First-principles data

| crystal | symmetry | case | theory | remark | result |
|---|---|---|---|---|---|
| Si0.75Ge0.25(001) channel strained to Si with HfO2/SiO2 as gate dielectric | - | Si atom (bonded to 2 Si at 2.34 Å and 2 Ge at 2.38 to 2.39 Å; 3.3 Å from the defect's centre; 7.2 Å into the Si0.75Ge0.25 from the Si0.75Ge0.25/SiO2 interface at the channel's upper face) at interstitial H (charge +1; 6.6 Å into the Si0.75Ge0.25 from the Si0.75Ge0.25/SiO2 interface at the channel's lower face) in a stack | PBEsol ΔSCF on HSE06 geometries | atoms' shifts narrowly missed their lab check; one small model of the interface; the alloy is an ordered stand-in; the frozen core made Si's shifts 12% too large in test molecules | Si 2p core-level shift (CLS) from the mean binding energy inside the Si0.75Ge0.25 in the absence of the defect 0.30 eV; initial-state term of the Si 2p XPS chemical shift, measured from the mean peak position within the Si0.75Ge0.25 layer of the defect-free model 0.33 eV; core-hole relaxation part of the Si 2p chemical shift with respect to the mean line inside the defect-free Si0.75Ge0.25 -0.03 eV |
| shorted MFM stack of RuAl(110)/o-Hf0.5Zr0.5O2(001) (Pca21)/RuAl(110) | - | thickness = 6 cation planes, ordered alloy configuration, misfit strain applied to the CsCl-type RuAl electrodes, abrupt interfaces and a single domain assumed, polarization w.r.t. nonpolar cubic fluorite | r2SCAN+rVV10 | not checked against measurements | minimum principal strain of the electrode matched to the film (tensile positive) 1.6 %; maximum principal strain of the electrode matched to the film (tensile positive) 3.4 % |
| amorphous In-Ga-Zn oxide (In:Ga:Zn = 2:2:1) | - | - | TASK | a learned potential made the glass; not checked against measurements | mean me* 0.294 m_e |
| the gas-phase dissociative electron attachment e⁻ + CHFI2 → CFI2 + H⁻ | - | - | B2GP-PLYP-D3(BJ)//ωB97X-D3(BJ) | not checked against measurements | thermodynamic threshold energy at 0 K 3.42 eV |
| C at the asymmetric 31° grain boundary (-5 -3 4)/(-3 2 1) in θ-CuAl2 | - | lowest arrangement found, 5.44 solute atoms per nm² | PBEsol + Landauer transport | the same calculation in r2SCAN missed its lab check on pure metals' clean boundaries; the solute changed the boundary's structure; a lower structure may exist | ΔRA relative to the clean boundary 0.345 fΩ m²; resistance-area product 1.28 fΩ m²; mean reflection coefficient for electrons arriving from the (-5 -3 4) grain 56.3 %; mean reflection coefficient for electrons arriving from the (-3 2 1) grain 54.9 %; Landauer conductance per unit area 0.4353 ×10¹⁵ S/m² |
| thermal ALD of Ru on Ru(0001) from Ru(CO)5, then O3 | - | doses: 10 Pa for 2 s then 100 Pa for 10 s, with 5 s purges | a mean-field microkinetic model on r2SCAN+rVV10//rev-vdW-DF2 (worse than guessing on published processes) | this model missed its lab check; the model has no sink for the precursor's carbon, so any that stays limits growth | T_min of the ALD window (scan range 50–400 °C) 75 °C |
| clean W(110) | - | reaction [C5H7O2]* + Mo(NtBu)2(NMe2)2 → NMe2* + [C5H7O2]Mo(NtBu)2(NMe2)* (Mo(NtBu)2(NMe2)2 = bis(tert-butylimido)bis(dimethylamido)molybdenum) at a full inhibitor layer of acetylacetone (enol) (bound by Hacac → C5H7O2* + ½ H2; 2.7 per nm²), less one molecule per cell,, cell footprint 1.48 nm² | rev-vdW-DF2//r2SCAN+rVV10 | not checked against measurements; from a constrained structure, not a true saddle | transition-state level, with the zero of energy at the separated reactants 1.73 eV; barrier height measured from the adsorbed state 1.92 eV |
| the 180° domain wall on (100) in polar orthorhombic (Pca21) HfO2 | - | with the tetragonal pattern kept and the polar layers in register, at -1% biaxial strain across the polar axis | LDA on r2SCAN+rVV10 geometries | not checked against measurements | wall energy 283.2 mJ/m²; barrier to translate the whole wall by one step with each O remaining in its original cation tetrahedron 104.0 mJ/m² |
| beta-Ga2O3 | C2/m | Zn on Ga's site, charge +1, spin 1, on the Ga site with 4 O at a mean 1.84 Å, about Cs symmetry, nucleus: Ga with 6 O at 1.93 to 2.09 Å, 3.36 Å from the atom with the most spin, mean of 2 alike | r2SCAN on HSE06 geometries | - | CQ(⁶⁹Ga) -14.8 MHz; spin-up minus spin-down electron count in the atom's Voronoi cell -0.003 electrons |
| elementary step AlH(CH3)Cl* → AlH(CH3)* + Cl* at the Al/Ir-terminated (110) surface of IrAl | - | - | harmonic transition-state theory on rev-vdW-DF2 | this method missed its lab check on barriers; a bond is so stretched that an adsorbate may be little more than its pieces | log10 of the rate constant of the forward reaction in s⁻¹ at 200 °C 10.0; log10 of the rate constant of the forward reaction in s⁻¹ at 300 °C 10.4; log10 of the rate constant of the forward reaction in s⁻¹ at 400 °C 10.7; log10 of the reverse rate constant in s⁻¹ at 300 °C, per site at unit coverages 11.6 |
| gaseous GaMe2(OtBu) | - | name: (tert-butoxo)dimethylgallium | PBE0-D3(BJ)//ωB97X-D3(BJ) | not checked against measurements; the ion is at best metastable | adiabatic EA 0.06 eV; vertical detachment energy of the anion 1.02 eV |
| free-standing SnO2 in the rutile structure (P42/mnm, (110) slab, thickness = 4 cation layers) | - | 2×1 slab model with a 43 Å² cross section, 1 NH3 added to each of its two faces | r2SCAN+rVV10 | not checked against measurements | average Bader charge on the cations of cation plane 1, counting inwards from the surface (mean of the two sides) 2.53 e; average Bader charge on the cations of cation plane 2, counting inwards from the surface (mean of the two sides) 2.60 e |